Calculations on the reactant complex of the gas-phase oxidative addition Ru(chd)(CO)2 + HBr → RuH(chd)Br(CO)2 (singlet; chd: 1,3-cyclohexadiene) with ωB97M-V//ωB97X-D3(BJ) (remark: not checked against measurements) yield an enthalpy change from the free reactants at 298 K of -50.0 kJ/mol.
With PBE0-D3(BJ)//ωB97X-D3(BJ), we obtain for the product complex of the gas-phase ligand exchange WO2Cl2 + SiH(CH3)3 → WH(O)2Cl + SiCl(CH3)3 (singlet) (remark: not checked against measurements) an enthalpy change from the free reactants at 298 K of -13.6 kJ/mol.
Calculations on the reactant complex of the gas-phase insertion MoCp2Cl2 + SiF2 → Mo(SiClF2)Cp2Cl (singlet) with r²SCAN-D4//ωB97X-D3(BJ) (remark: not checked against measurements) yield an enthalpy change from the free reactants at 298 K of -74.8 kJ/mol.
Calculations on the product complex of the gas-phase protonolysis Sb(N(CH3)2)3 + HCl → Sb(N(CH3)2)2Cl + HN(CH3)2 (spin multiplicity 1) with r²SCAN-D4//ωB97X-D3(BJ) (remark: not checked against measurements) yield an enthalpy change from the free reactants at 298 K of -117.5 kJ/mol.
With PBE0-D3(BJ)//ωB97X-D3(BJ), we obtain for the reactant complex of the gas-phase abstraction Ir(MeCp)(chd) + Cl → Ir(cyclo[CH2CHCHCHCHCH])(MeCp) + HCl (doublet; chd: 1,3-cyclohexadiene) (remark: not checked against measurements) an enthalpy change from the free reactants at 298 K of -158.1 kJ/mol.
With r²SCAN-D4//ωB97X-D3(BJ), we obtain for the product complex of the gas-phase ligand exchange MoO2Cl2 + Ga(CH3)3 → MoO2(CH3)Cl + Ga(CH3)2Cl (singlet) (remark: not checked against measurements) an enthalpy change from the free reactants at 298 K of -96.5 kJ/mol.
With ωB97M-V//ωB97X-D3(BJ), we obtain for the product complex of the gas-phase abstraction Ti(N(CH3)2)2Cl2 + OH → Ti(CH3NCH2)(N(CH3)2)Cl2 + H2O (multiplicity: doublet) (remark: not checked against measurements) an enthalpy change from the free reactants at 298 K of -261.9 kJ/mol.
Calculations on the reactant complex for gas-phase abstraction from RuCl4 by CH3 to give RuCl3 and CH3Cl (multiplicity: doublet) with r²SCAN-D4//ωB97X-D3(BJ) (remark: not checked against measurements; a ground state's spin is unsure) yield an enthalpy change from the free reactants at 298 K of -113.4 kJ/mol.
With PW6B95-D3(BJ)//ωB97X-D3(BJ), we obtain for the reactant complex of the gas-phase abstraction Cu(iPr-amd) + O → Cu(CH3CH(CH3)NC(CH2)NCH(CH3)CH3) + OH (triplet; iPr-amd: N,N'-diisopropylacetamidinate) (remark: not checked against measurements) an enthalpy change from the free reactants at 298 K of -257.1 kJ/mol.
With PBE0-D3(BJ)//ωB97X-D3(BJ), we obtain for the initial complex of Al(CH3)2Cl with SiH2I2 on the gas-phase ligand-exchange pathway to Al(CH3)ClI + SiH2ICH3 (spin multiplicity 1) (remark: not checked against measurements) an enthalpy change from the free reactants at 298 K of -35.6 kJ/mol.
Calculations on an intermediate of the gas-phase abstraction MoI4 + CH3 → MoI3 + CH3I (quartet, with both the old and the new bonds, off the path) with PBE0-D3(BJ)//ωB97X-D3(BJ) (remark: not checked against measurements) yield an enthalpy change from the free reactants at 298 K of -51.2 kJ/mol.
With ωB97M-V//ωB97X-D3(BJ), we obtain for the reactant complex of the gas-phase insertion MoH2(EtCp)2 + SiF2 → MoH(SiHF2)(EtCp)2 (singlet) (remark: not checked against measurements) an enthalpy change from the free reactants at 298 K of -50.5 kJ/mol.